{"compound": "LuHfNbO6", "space_group": "P-1", "method": "DFT (r2SCAN)", "mean atomic volume [Å^3/atom]": 11.6}
{"compound": "CeFe₃Si₂", "space_group": "P6/mmm, #191", "system": "ISPIN = 1", "method": "DFT (r2SCAN)", "mean atomic volume [Å^3/atom]": 13.8}